At the r2SCAN+rVV10 level, NbS2 [No. 164] shows a lowest ω_opt(Γ) (< 0 if imaginary) of 220.2 cm⁻¹.
At the MACE-MPA-0 (machine-learned potential) level, Mo3Cr3CN5 [No. 156] shows a lowest ω_opt(Γ) (< 0 if imaginary) of -120.8 cm⁻¹.
According to PBE+D3(BJ), P [No. 64] (+0.8% biaxial strain in the (010) plane) has a lowest ω_opt(Γ) (< 0 if imaginary) of 92.98 cm⁻¹.
At the PET-MAD-S 1.6 (machine-learned potential) level, Al2SbAs [No. 115] shows a lowest ω_opt(Γ) (< 0 if imaginary) of 83.62 cm⁻¹.
At the MACE-MPA-0 (machine-learned potential) level, a 2D sheet of SnZrS4 (+2% uniaxial strain in its plane, at right angles to a shortest lattice vector, other dimensions held) shows a lowest ω_opt(Γ) (< 0 if imaginary) of 47.71 cm⁻¹.
According to r2SCAN meta-GGA, IrK2F6 [No. 164] has a lowest ω_opt(Γ) (< 0 if imaginary) of 52.57 cm⁻¹.
At the PW91 level, CuBiPCl [Pmn21] shows a lowest ω_opt(Γ) (< 0 if imaginary) of 37.47 cm⁻¹.
According to DFT (PBEsol), Sr2TiSnO6 [Fm-3m] (on the lattice of Ba2TiSnO6) has a lowest ω_opt(Γ) (< 0 if imaginary) of -119.2 cm⁻¹, a mean electronic dielectric constant ε∞ of 5.053, a mean long-wavelength refractive index of 2.248 and a birefringence Δn (ne − no) of 0.000.
According to DFT (PBE), cubic SbK3 has a lowest ω_opt(Γ) (< 0 if imaginary) of 56.87 cm⁻¹ and a birefringence Δn (ne − no) of 0.000.
According to PET-MAD-S 1.6+D3(BJ) (machine-learned potential), β-GaSe (-1.5% biaxial strain in the (0001) plane) has a lowest ω_opt(Γ) (< 0 if imaginary) of 18.21 cm⁻¹.
According to MACE-MPA-0 (machine-learned potential), C15 LaNi2 [Fd-3m] has a lowest ω_opt(Γ) (< 0 if imaginary) of 89.90 cm⁻¹.
According to EAM (force field), FeCo3 [No. 221] (on the lattice of Pt3Fe) has a lowest ω_opt(Γ) (< 0 if imaginary) of 133.7 cm⁻¹.